When the (100) surface of Pd4Au3Al [I4/mmm] (4.1 Å film) is calculated with r2SCAN, the work function Φ is 5.14 eV. We ran HSE06 on a (10$\bar{1}$0)-oriented surface of Au$_{6}$Bi$_{2}$Ge [P$\bar{3}$m1, no. 164] (10.1 Å thick) and found that its work function Φ is 4.59 eV. When a (100)-oriented surface of BaPd$_{2}$Sn$_{2}$ [P4/nmm, no. 129] (9.5 Å thick) is calculated with PBEsol, the work function Φ is 3.77 eV. We ran PBEsol on the (001) surface of Mo3Pd2N [P4132] (5.1 Å film) and found that its work function Φ is 4.51 eV. We ran HSE06 on a (11$\bar{2}$0)-oriented surface of AgCo$_{2}$Cu [R$\bar{3}$m, no. 166] (7.7 Å thick) and found that its work function Φ is 4.06 eV. When a (010)-oriented surface of RhSi$_{2}$Y$_{2}$ [C2/m, no. 12] (6.3 Å thick) is calculated with WC, the work function Φ is 3.32 eV. When a (110)-oriented surface of Au$_{4}$BiPd$_{4}$ [I4/mmm, no. 139] (12.3 Å thick) is calculated with HSE06, the work function Φ is 5.02 eV. When the (101) surface of Ba5Mg4Ga [P4/mmm] (8.1 Å film) is calculated with HSEsol+SOC, the work function Φ is 2.68 eV. We ran PBEsol on a (010)-oriented surface of NbW [Cmmm, no. 65] (6.8 Å thick) and found that its work function Φ is 4.76 eV. When a (010) film of RbCo3O6 (about 13 Å thick (on the ordered crystal's own axes)) is calculated with PBEsol, the work function Φ is 5.45 eV. We ran mBEEF on the (010) surface plane of As3 Mo1 P1 Ta3 [Cm] (8.4 Å slab) and found that its work function Φ is 4.87 eV. We ran r2SCAN on the (110) surface of TiNbVIr [F-43m] (8.7 Å film) and found that its work function Φ is 4.46 eV. We ran MS-B86bl on a thin film exposing the (100) face of AlAu$_{2}$CaGa (ca. 8 Å thick, outermost aluminum exchanged for indium) and found that its work function Φ is 3.86 eV. When a (100)-oriented surface of SrZn$_{3}$ [C2/m, no. 12] (10.6 Å thick) is calculated with r²SCAN+rVV10, the work function Φ is 2.98 eV. When a (010)-oriented surface of CrN$_{3}$Zr$_{2}$ [Immm, no. 71] (6.7 Å thick) is calculated with HSE06 (remark: doubtful), the work function Φ is 2.94 eV. When a (10$\bar{1}$1)-oriented surface of Fe$_{3}$Ga$_{2}$ [R$\bar{3}$m, no. 166] (10.1 Å thick) is calculated with HSE06 (remark: doubtful), the work function Φ is 4.28 eV. We ran r2SCAN on a (0001)-oriented surface of AgAu$_{8}$Zn$_{6}$ [R$\bar{3}$, no. 148] (10.6 Å thick) and found that its work function Φ is 4.65 eV. When a (110)-oriented surface of CoFeGaRh [F$\bar{4}$3m, no. 216] (8.2 Å thick) is calculated with optPBE-vdW, the work function Φ is 4.91 eV. When the (110) surface of Sc5RhAu4 [P4/mmm] (7.0 Å film) is calculated with HSE12s, the work function Φ is 3.62 eV. When a (110)-oriented surface of MnN [I4/m, no. 87] (5.3 Å thick) is calculated with HSE06, the work function Φ is 5.45 eV. We ran r²SCAN+SOC on a (110)-oriented surface of MgPdRhSc [F$\bar{4}$3m, no. 216] (8.9 Å thick) and found that its work function Φ is 4.05 eV. We ran PBEsol on a (110)-oriented surface of InLi$_{2}$Ni [F$\bar{4}$3m, no. 216] (10.8 Å thick) and found that its work function Φ is 3.86 eV. We ran HSE12s on a sheet of Cr3CoTe8 [C2/m] (1 layer) and found that its work function Φ is 5.83 eV. When a (10$\bar{1}$0)-oriented surface of Ir$_{3}$Ti$_{4}$ [P6$_{3}$/m, no. 176] (12.9 Å thick) is calculated with HSE06, the work function Φ is 3.72 eV. We ran HSE06 on a (11$\bar{2}$0)-oriented surface of NiRhSi$_{4}$ [R$\bar{3}$m, no. 166] (5.8 Å thick) and found that its work function Φ is 4.89 eV. We ran HSE12s+SOC on a (110)-oriented surface of GaGePt [F$\bar{4}$3m, no. 216] (8.4 Å thick) and found that its work function Φ is 4.87 eV. When a (010)-oriented surface of ordered Sc$_{0.25}$In$_{0.25}$Ga$_{0.5}$N [C2/m, no. 12] (7.8 Å thick) is calculated with LDA, the work function Φ is 4.80 eV. We ran mBEEF on a thin film exposing the (100) face of HfMgSc (ca. 8 Å thick, outermost magnesium exchanged for indium) and found that its work function Φ is 3.42 eV. When a (010)-oriented surface of InPt$_{2}$SbSr [P2$_{1}$/m, no. 11] (9.0 Å thick) is calculated with HSE12s+SOC (remark: doubtful: the cells may differ in a second way, such as a distortion that only some of them made, so their differences needn't come from the stated change), the work function Φ is 3.86 eV. When a (010)-oriented surface of As$_{2}$NNi$_{2}$Sr$_{2}$ [C2/m, no. 12] (4.0 Å thick) is calculated with r2SCAN, the work function Φ is 2.62 eV. When a (100) film of NbPt3 (about 9 Å thick, with Ni for the outermost Pt) is calculated with PBEsol, the work function Φ is 4.57 eV. When the (110) surface of W2MoGe2Si4 [I4mm] (9.1 Å film) is calculated with r2SCAN, the work function Φ is 4.25 eV.